Simulation summary

With PBEsol ΔSCF on r2SCAN+rVV10 geometries, we obtain for a surface Al atom (bonded to 5 O; 1.4 Å below the adsorbate-free surface's top heavy atom) beside the adsorbed product of the step O-H* + MoCl5 → O-MoCl4* + HCl on hydroxylated α-Al₂O₃(0001) surface with 15.3 bridging OH groups per nm² (surface coverage 0.73 nm⁻²) (remark: its lab check passed, but had no case like this; its calibration, in a metal, may not carry over; the product may have lower forms) an EB(Al 2p3/2) (adsorbate-free surface E_vac = 0, calibrated to one experimental line) of 77.63 eV.